At the vdW-DF-C09 level, monoclinic ordered Hf0.5Ti0.5Te2 (space group P2/m, #10) shows a density of electronic states g(E) within roughly 0.4 eV on either side of the Fermi level of 0.451 states/eV per atom.
According to SevenNet-0 (machine-learned potential), hexagonal Ti6AlSn (space group P-6m2, #187) (1 + 1 superlattice) has a cell volume per atom of 17.4 Å³ per atom.